With N12, we obtain for W₂NbCN₂ (Imm2) a formation energy from the elements of -0.35 eV per atom.
With GGA-PBEsol, we obtain for ZnGaNO (Pca2₁) a formation energy from the elements of -1.03 eV per atom.
Calculations on Mo₃Mn₃Ir₃Si₂Ge (Imm2) with SOGGA (remark: doubtful) yield a formation energy from the elements of -0.37 eV per atom.
With optB88-vdW, we obtain for W₅Ag (Cmmm) a formation energy from the elements of 0.44 eV per atom.
With rVV10, we obtain for Sb₃GaS₄Te₂ (Cm) a formation energy from the elements of -0.32 eV per atom.
With LDA, we obtain for CaMgBiBr (R3̄m) (remark: doubtful: it relaxed to a cell whose proportions differ from the given one's by over 8%) a formation energy from the elements of -1.23 eV per atom.
With GGA-PBEsol, we obtain for strontium orthosilicate (Sr₂SiO₄) (I4/mmm) a formation energy from the elements of -2.94 eV per atom. In experiments on Sr2SiO4 (phase not stated), the formation enthalpy is -2304.5 kJ/mol (298 K).
With MACE-MPA-0 (machine-learned potential), we obtain for TaPd₆Al (P4/mmm) a formation energy from the elements of -0.59 eV per atom.
Calculations on Zr3Ir2NiZnAl2 (Amm2) with GGA-PBEsol yield a formation energy from the elements of -0.76 eV per atom.
With r²SCAN, we obtain for ordered Ta₀.₇₅Nb₀.₂₅Pd₂ (C2/m) a formation energy from the elements of -0.46 eV per atom.
Calculations on TlCdRhCl₆ (P312) with r²SCAN yield a formation energy from the elements of -1.11 eV per atom.
With vdW-DF-C09, we obtain for Ca₂La₂Ir (P4/mmm) a formation energy from the elements of -0.23 eV per atom.
With optB86b-vdW, we obtain for In3Ga5Sb8 (I-4m2) (remark: doubtful: it includes the strain energy of another functional's geometry) a formation energy from the elements of -0.07 eV per atom.
With HSE06, we obtain for Ti₆Mo₂Cu₃Ni (I4mm) a formation energy from the elements of -0.08 eV per atom.
Calculations on BaNiIn (P6̄m2) with GGA-PBEsol yield a formation energy from the elements of -0.13 eV per atom.
Calculations on ordered Mg₀.₄Zn₀.₆S₀.₂Te₀.₈ (R3m) with HSE06 (remark: doubtful: it includes the strain energy of another functional's geometry) yield a formation energy from the elements of -0.86 eV per atom.